With r²SCAN, we obtain for Mn4Se3Te (Pmm2) (remark: doubtful) a mean electron mass of 0.66 m_e.

With GGA-PBEsol, we obtain for AlGaIn2S6 (Cm) a mean electron mass of 0.44 m_e.

With DFT-LDA, we obtain for CaGeF4 (P4/nmm) a mean electron mass of 0.78 m_e.

With GFN1-xTB (tight binding), we obtain for Mo2SSe3 (P3m1) (ε = +3.6% along [0001], all other strain components zero) (remark: doubtful: it relaxed to a cell whose proportions differ from the given one's by over 8%) a mean electron mass of 0.88 m_e.

With GGA-PBE, we obtain for In5N6Sc (Pmm2) (remark: doubtful: the gap is so narrow that the bands may be inverted) a mean electron mass of 0.08 m_e.

With GGA-PBE, we obtain for O8ScTa2Y (P2) (uniaxial strain ∥ [010]: +1.6%) a mean electron mass of 1.75 m_e.

Calculations on Si2GeN4 (P21/m) with DFT-LDA (remark: doubtful) yield a mean electron mass of 0.50 m_e.

Calculations on Pb7S6Se (C2/m) (uniaxial strain ∥ [001]: -1%) with mBJ yield a mean electron mass of 0.21 m_e.

With GGA-PBE, we obtain for monoclinic hafnium oxide (P21/c) (-1% equibiaxial strain in (001)) a mean electron mass of 1.48 m_e.

Calculations on GaInS2 (P3m1) with PBE+D3(BJ) yield a mean electron mass of 0.16 m_e.

With GFN1-xTB (tight binding), we obtain for MoS2Se2W (Cm) (uniaxial strain ∥ [001]: +1.2%) (remark: doubtful: it relaxed to a cell whose proportions differ from the given one's by over 8%) a mean electron mass of 1.08 m_e.

Calculations on Au7LiO4 (C2/m) with GGA-PBEsol yield a mean electron mass of 2.02 m_e.

With r²SCAN, we obtain for SrPbTi2O6 (P4/mmm) (-1% biaxial strain in the (001) plane) (remark: doubtful) a mean electron mass of 0.66 m_e.

Calculations on a sheet of S6Sn2Zr with GGA-PBEsol yield a mean electron mass of 0.62 m_e.

Calculations on zinc-blende BeS (F-43m) (-1% uniaxial strain along [001]) with r²SCAN yield a mean electron mass of 0.37 m_e.

Calculations on BaCaCu4O4 (I-4m2) with revPBE yield a mean electron mass of 0.38 m_e.

Calculations on InKTe2 (I4/mcm) (+3% equibiaxial strain in (110)) with GGA-PBE yield a mean electron mass of 0.34 m_e.

With GGA-PBEsol, we obtain for Ta2O5 (tantalum pentoxide) (Cm) (+2.25% shear, axes [001] and [010]) a mean electron mass of 2.45 m_e.

Calculations on RbK5Cl6 (C2/m) (+2.25% biaxial strain in the (100) plane) with GGA-PBEsol yield a mean electron mass of 0.44 m_e.

Calculations on Cd2HgF6 (P-3m1) with GGA-PBEsol yield a mean electron mass of 0.37 m_e.

With DFT-LDA, we obtain for Cl5Na3Zn (I4/mcm) a mean electron mass of 0.37 m_e.

Calculations on Ag3Cu5O4 (Cm) (-1.5% equibiaxial strain in (001)) with vdW-DF-cx (remark: doubtful: the gap is so narrow that the bands may be inverted) yield a mean electron mass of 0.68 m_e.

With PBE+D3(BJ), we obtain for a sheet of Sb2Te3 (antimony telluride) a mean electron mass of 0.10 m_e.

Calculations on AlAs4Ga3 (Cm) with GGA-PBEsol yield a mean electron mass of 0.05 m_e.

With DFT-LDA, we obtain for scheelite-type INaO4 (I41/a) (+1.5% equibiaxial strain in (001)) a mean electron mass of 0.52 m_e.

With GGA-PBE, we obtain for Hf2MgO5 (Cmcm) (uniaxial strain ∥ [001]: +1.5%) a mean electron mass of 0.48 m_e.

With r2SCAN+rVV10, we obtain for a sheet of Ge2SSe (remark: doubtful: it relaxed to a cell whose proportions differ from the given one's by over 8%) a mean electron mass of 0.43 m_e.

With optB88-vdW, we obtain for spinel cadmium indate a mean electron mass of 0.16 m_e.

With PW91, we obtain for SrLaInO4 (I4mm) a mean electron mass of 0.77 m_e.

Calculations on Ag3Cu3N2 (P-4m2) (-0.75% uniaxial strain along [110]) with GGA-PBE yield a mean electron mass of 0.62 m_e.

With PBE+D3(BJ), we obtain for CdSe2O5 (C2/c) a mean electron mass of 0.86 m_e.

Calculations on Al2Br8KRb (Cmmm) with r2SCAN+rVV10 yield a mean electron mass of 0.38 m_e.